We ran r²SCAN on Cr<sub>2</sub>IrC (P6<sub>3</sub>/mmc, No. 194) and found that its max. atomic-sphere spin moment m<sub>s</sub> is 1.48 μ_B and its altermagnetic stabilisation energy, min E<sub>other</sub> − min E<sub>AM</sub> is -100 meV per magnetic atom. We ran r²SCAN on Y2Cu3AuAl4 (P-4m2) and found that its worst-axis resistivity scaling figure of merit ρ<sub>0</sub> × λ is 16.1 ×10⁻¹⁶ Ω m².